Compound, Symmetry, Case, Functional, Remark, Result
Mn2Fe3, "Fmmm, #69", at 6 GPa, HSE, doubtful: it relaxed to a cell whose proportions differ from the given one's by over 8%, net magnetic moment μ 3.39 μ_B/atom
Sc2Ti2O7, "C2/m, #12", on the lattice of Sc2Si2O7, r²SCAN, -, ⟨dNN⟩ 1.819 Å; ⟨d⟩ from the Ti site to its 4 NNs 1.783 Å
InGa3AlSb5, R3m, +1% biaxial strain in the (0001) plane, r2SCAN+SOC, -, strain energy per atom 2.083 meV per atom; average in-plane stress (tensile positive) 1.085 GPa
FeHCl6, "C2/m, #12", at 2 GPa, rVV10, -, net magnetic moment μ 0.00 μ_B/atom
CdTa3B8, P6/mmm, -, HSE, -, min. optical phonon freq. at Γ (imag. as negative) -60.80 cm^-1
K3Sc3Se2STe3, "Cm, #8", +1.6% uniaxial strain along [100], r²SCAN, -, distance from Sc to its farthest first-shell neighbor 2.979 Å; average strain perpendicular to the loading direction -0.389 %
Ti4Al3, "P6/mmm, #191", -, PET-MAD-S 1.6 (machine-learned potential), -, formation enthalpy -0.39 eV per atom
RaPbWO6, "P312, #149", -, r²SCAN, -, V/N 17.1 Å3/atom
Sr2Ag, "I4/mmm, #139", -, r²SCAN, -, "mean Fermi velocity ⟨vF⟩ 4.289 10⁵ m/s; directionally averaged bare plasma frequency 4.135 eV; bare in-plane plasma frequency ωp,ab 4.054 eV; c-axis unscreened plasma energy 4.294 eV; direction-averaged resistivity scaling figure of merit (ρ0λ) 17.07 10⁻¹⁶ Ω m²; (ρλ)_ab 16.75 10⁻¹⁶ Ω m²"
In3Al3P5Bi, "Cm, #8", -, HSE, -, V/N 24.7 Å3/atom
Sn5SSeTe3, "Cm, #8", -, r²SCAN, doubtful: the gap is so narrow that the bands may be inverted, harmonic average of the effective mass of holes over crystal directions 0.075 m_e
NiPt3Al, "Cm, #8", -, r²SCAN, -, theoretical E_gap 0.00 eV
Rb2PdF3Cl, "Amm2, #38", -, optB88-vdW, -, V/N 21.9 Å3/atom
AlGaPN, "I-4m2, #119", -, r2SCAN+rVV10, -, V/N 12.8 Å3/atom
TiAlMoNi, Cmm2, -, DFT-LDA, -, V/N 13.3 Å3/atom
Sn3GeSi, "R3m, #160", -, GFN1-xTB (tight binding), -, V/N 29.1 Å3/atom